TaCoNi (I4mm, #107), (100) face, 7.8 Å film by GGA-PBEsol -> electron work function 4.27 eV
Ag$_2$CuAl$_2$ (R$\bar{3}$m, #166), (10$\bar{1}$1) face, 9.9 Å film by DFT-LDA -> electron work function 4.43 eV
Ba$_2$CaRuO$_6$ (Fm$\bar{3}$m, #225), (110) face, 8.8 Å film by vdW-DF2 (remark: not the ground state) -> electron work function 4.20 eV
LaPdAuGe$_2$, thin film exposing the (100) face, about 9 Å thick (on the ordered crystal's own axes), with Cd for the outermost Au by HSE06 hybrid DFT -> electron work function 4.16 eV
Pd$_4$Cu$_3$Ga$_2$, thin film exposing the (10$\bar{1}$0) face, about 7 Å thick (on the ordered crystal's own axes) by HSE06 hybrid DFT -> electron work function 4.38 eV
Ru$_4$CoAl$_5$ (P4/mmm, #123), (110) face, 8.3 Å film by N12 -> electron work function 4.56 eV
Ca3RhCu (Pmmn), (100) surface, 12.6 Å film by HSE06 hybrid DFT -> electron work function 3.01 eV
MgTi$_2$Ir$_2$, thin film exposing the (101) face, about 11 Å thick (on the ordered crystal's own axes), with Rh for the outermost Ir by GGA-PBEsol -> electron work function 3.77 eV
IrBiP (P2$_1$/c, #14), (110) face, 8.6 Å film by DFT-LDA -> electron work function 4.40 eV
Mg$_4$Pt$_2$Ag (R$\bar{3}$m, #166), (10$\bar{1}$1) face, 11.5 Å film by r²SCAN+SOC -> electron work function 3.50 eV
FePt2 (I4/mmm), (001) surface, 5.7 Å film by DFT-LDA -> electron work function 5.35 eV
MgSc2Hf (R-3m), (10-10) surface, 4.6 Å film by r2SCAN meta-GGA -> electron work function 3.53 eV
HfTi$_2$Se (Cmcm, #63), (010) face, 14.6 Å film by HISS -> electron work function 3.54 eV
MgCu$_3$Zn$_2$ (P6$_3$/mmc, #194), (10$\bar{1}$0) face, 3.6 Å film by GGA-PBEsol (remark: doubtful) -> electron work function 4.19 eV
RuIr$_4$ (R$\bar{3}$m, #166), (10$\bar{1}$1) face, 7.0 Å film by DFT-LDA -> electron work function 5.30 eV
MoCu$_4$ (I4/mmm, #139), (110) face, 7.2 Å film by HISS -> electron work function 4.22 eV